Computed values

Formula & Space group & System & Method & Remark & Result \\
\hline
Hf6MnAs2 & P31m & - & SOGGA & - & density of states within about 0.4 eV of the Fermi level 0.796 states/eV per atom; spin polarisation near the Fermi level -0.48 %; largest spin moment on one atom 0.778 μB \\
Ti$_2$PdNi$_2$ & P4/mbm & - & DFT (r2SCAN) & - & density of states within about 0.2 eV of the Fermi level 0.528 states/eV per atom \\
Ti2ZrNi4Si4 & Immm & - & vdW-DF-cx & doubtful: it includes the strain energy of another functional's geometry & formation energy -0.87 eV per atom \\
SrCaAg & I4mm & (1 0 0) surface, 3.8 Å slab & EV93 & doubtful: the cells may differ in a second way, such as a distortion that only some of them made, so their differences needn't come from the stated change & density of states within about 0.2 eV of the Fermi level 0.473 states/eV per atom \\
WTiO$_4$ & Pmc2$_1$ & - & PBEsol+DMFT & - & largest lasting moment of a d shell in the paramagnet 0.041 μB; largest instantaneous moment of a d shell 1.175 μB \\
HfZrCS & R3m & neutral vacancy on the hafnium sublattice, 28 atoms per supercell & DFT (r2SCAN) & - & mean outward shift of the defect site's first shell of neighbours 0.130 Å; largest shift of a host atom 0.132 Å \\
SrAuAg & Pnma & (1 1 0) surface, 4.0 Å slab & DFT (r2SCAN) & - & density of states within about 0.2 eV of the Fermi level 0.233 states/eV per atom \\
Cd4ZnS4Te & Imm2 & (010) surface, 8.3 Å film & DFT (r2SCAN) & - & electron affinity 4.03 eV \\
HfTa2SiGe & Pmc21 & - & DFT (r2SCAN) & - & bulk modulus 192 GPa \\
indium(III) arsenate & Cmcm & neutral vacancy on the indium sublattice, 36 atoms per supercell & DFT (r2SCAN) & - & mean outward shift of the defect site's first shell of neighbours 0.130 Å; largest shift of a host atom 0.263 Å \\
HfTi$_3$V$_2$Si$_4$Ge$_2$ & Pmm2 & - & DFT (PBEsol) & - & bulk modulus 145 GPa \\
Sr$_2$NiO$_3$Cl & - & slab model of the (100) surface, thickness ~8 Å, Mn replacing the outermost Ni atoms & DFT (PBEsol) & - & mean distance to the nearest neighbour 2.198 Å; height between the outermost atoms 6.514 Å; distance from a replaced site to the nearest atom of the rest of the film 1.740 Å \\